Computed values

Formula; Space group; System; Functional; Calculated E_g [eV]
Ca₃Ga₄Si₂; -; (110)-oriented slab, ca. 8 Å thick, in the ordered crystal's own setting; vdW-DF-C09; 0.00
IrCuAl; I4mm; -; DFT-r2SCAN; 0.00
Ag₄Zn₅; -; (100)-oriented slab, ~8 Å thick ({110} of the parent cubic lattice), outermost Ag replaced by Cu; DFT-HSE06; 0.00
CaInF6; Fm-3m; -; DFT-HSE06; 0.00